First-principles data

1. Ni₂CoRuGe₄ (Pm), +3% biaxial strain parallel to (001): DFT (PBE) density of states within about 0.4 eV of the Fermi level 0.471 states/eV per atom
2. NiCoIrSi₆ (I4mm): DFT (PBEsol) volume 13.5 Å³ per atom
3. In₂PAs (P3m1): PET-OMAD-S (machine-learned potential) volume 26.8 Å³ per atom
4. InAg₃ (P-3m1): DFT-LDA (remark: doubtful) density of states within about 0.2 eV of the Fermi level 0.271 states/eV per atom, mean Fermi velocity 11.67 10⁵ m/s